At the r2SCAN level, the cesium silver telluride CsAgTe (P63/mmc, #194) shows a V/N of 38 Å³ per atom.
According to r2SCAN, V3Cr2W7 intermetallic (Immm, #71) (+2.4% biaxial strain in the (100) plane) has a V/N of 15 Å³ per atom.